Ag2AsS4Tl [I222, orthorhombic] by HSE06 => calculated band-gap energy 1.58 eV
BrFeSc [P4/nmm, tetragonal] by r²SCAN+rVV10 => volume 20.4 Å³/atom
tetragonal RbCrF3 perovskite [I4/mcm] by r²SCAN+U => net magnetization 0.00 Bohr magnetons per atom
LuSbTe [P4/nmm, tetragonal] by r²SCAN+rVV10 => E_form -0.71 eV atom⁻¹
Cs2CuAuH6 [I4/mmm] by HSE06 => calculated band-gap energy 3.01 eV
Cs3I9Mo2 [R3m, rhombohedral] by r²SCAN+rVV10 => maximum local moment m_max 2.19 μB, saturation magnetization 0.00 T
Ag3NaTe2 [P-3m1, trigonal] by HSEsol => calculated smallest direct gap 2.20 eV, ρ 5.35 g/cm3, formation energy with respect to competing phases 121 meV per atom
F6RuV [R-3, rhombohedral] by r²SCAN+rVV10 => maximum local moment m_max 1.47 μB, saturation magnetization 0.12 T
K2PdCl4 [P4/mmm] by r2SCAN => E_form -1.62 eV atom⁻¹ [experiment: formation enthalpy = -1095 kJ/mol (298.15 K)]
NaCa2Ta3O10 [I-4m2] by r²SCAN+rVV10 => E_form -3.16 eV atom⁻¹
IrGa3 [P42/mnm] by HSE06 => calculated smallest direct gap 0.33 eV
CuGa3U2 [Pmm2, orthorhombic] by r2SCAN => volume 18.5 Å³/atom
plumbous fluoride [Cmcm, orthorhombic] by PBE => E_form -2.25 eV atom⁻¹ [experiment: PbF2 (orthorhombic, Pnma): formation enthalpy = -666.5 kJ/mol (298 K)]
Cu3Ir3Pt2 [P-6m2, hexagonal] by r2SCAN => volume 13.7 Å³/atom
Ca2O6SnZr [P21/c, monoclinic] by PBE => E_form -2.77 eV atom⁻¹
CaNiO6Si2 [C2/c, monoclinic] by r²SCAN+U => E_form -2.88 eV atom⁻¹
Li6CoO4 [P42/nmc] by r2SCAN => ρ 2.81 g/cm3, formation energy with respect to competing phases 29 meV per atom, energy of cohesion 4.16 eV atom⁻¹
F12P2S4 [P-1, triclinic] by r²SCAN+D4 => net magnetization 0.00 Bohr magnetons per atom
F6Fe2Na [P2, monoclinic] by r²SCAN+U => ρ 3.71 g/cm3, formation energy with respect to competing phases 32 meV per atom
La2NiSn4 [Amm2] by r2SCAN => ρ 7.30 g/cm3, formation energy with respect to competing phases -2 meV per atom, energy of cohesion 4.37 eV atom⁻¹, electronic DOS g(E_F) 0.43 per eV per atom
Hf2Fe2SbTe [P-4m2] by PBE => maximum local moment m_max 0.52 μB, saturation magnetization 0.10 T, abs((N_↑ − N_↓)/(N_↑ + N_↓)) at E_F 79 %, lowest energy among non-FM spin configurations, referenced to FM 3 meV per magnetic atom
B3F11Na2 [C2, monoclinic] by PBE => E_form -2.90 eV atom⁻¹
Al2SiTi [I4/mmm, tetragonal] by r2SCAN => ρ 3.64 g/cm3, formation energy with respect to competing phases 28 meV per atom, energy of cohesion 4.54 eV atom⁻¹, electronic DOS g(E_F) 0.45 per eV per atom
Co3Sb3TiV2 [Imm2, orthorhombic] by PBE => net magnetization 0.22 Bohr magnetons per atom
Bi2CdEu2 [Cmc21, orthorhombic] by r²SCAN+rVV10 => ρ 8.55 g/cm3, formation energy with respect to competing phases -12 meV per atom, energy of cohesion 3.10 eV atom⁻¹, electronic DOS g(E_F) 0.09 per eV per atom
AsLaNi [I41md, tetragonal] by r2SCAN => ρ 7.34 g/cm3, energy of cohesion 4.99 eV atom⁻¹, electronic DOS g(E_F) 0.513 per eV per atom
Cr5F24Li6Na4 [P-4, tetragonal] by r²SCAN+U => volume 10.8 Å³/atom
Co3GeMn2 [P63/mmc, hexagonal] by PBE => volume 12.2 Å³/atom
Pb2CrWO6 [I4mm], double counting: following, kelvin: 600 by PBEsol+DMFT at 600 K, paramagnetic => calculated paramagnetic-phase band gap from dynamical mean-field theory 0.0 eV, largest screened local moment along one axis from paramagnetic DMFT 2.7 μB, largest DMFT instantaneous local moment m_inst along the spin quantisation axis 2.91 μB
B2 CeMg [Pm-3m] by PBE => maximum local moment m_max 0.97 μB, saturation magnetization 0.00 T, abs((N_↑ − N_↓)/(N_↑ + N_↓)) at E_F 0.0 %, lowest energy among non-FM spin configurations, referenced to FM -43 meV per magnetic atom [experiment: ordered moment = 1.85 μB (CsCl type, for Ce, 4.2 K)]
AsNbSi [P4/nmm, tetragonal] by r2SCAN => E_form -0.64 eV atom⁻¹
Fe4MnPt2Ti5 [P4/mmm, tetragonal] by PBE => volume 13.7 Å³/atom